crystal; symmetry; system; theory; remark; result
Sr2ZnPBi; Cmc21; at 2 GPa; HSE06; -; computed electronic band gap 0.37 eV
Zn3CuBa; Pm-3m; on the lattice of BaPtZn3; MACE-MPA-0 (machine-learned potential); -; "Hill-averaged shear modulus GH 18.16 GPa; Hill Young's modulus EH 45.63 GPa; second-order elastic constant C11 78.19 GPa; second-order elastic constant C12 7.73 GPa; second-order elastic constant C44 11.26 GPa; isotropic Poisson ratio (VRH) 0.256"
Na2TeCl4Br2; I4/mmm; -; OFR2; -; mean atomic volume 27.9 Å^3/atom
ScSe3; Cmcm; -; r2SCAN+D3(BJ); -; formation energy -1.17 eV atom⁻¹
Ca3Fe2O5Br2; I4/mmm; -; PBEsol; doubtful; mean atomic volume 15.0 Å^3/atom
CdNiLa2O6; R-3; -; r2SCAN; -; me* 2.20 m_e
Mg2Sn2PAs3; Pm; -; PBEsol; -; total energy with respect to the C2-ordered phase 31.74 meV atom⁻¹
Ni3Fe2Co2; Cm; -; SevenNet-l3i5 (machine-learned potential); without LO-TO splitting; ω_max(Γ) 262 1/cm